Q: What does r²SCAN give for Ru interstitial in a-La2Hf2O7 (charge +1, mean over cells' lowest sites) (remark: this method missed its lab check; a learned potential made the glass)?
A: The nearest-neighbour distance from Ru is 2.01 Å.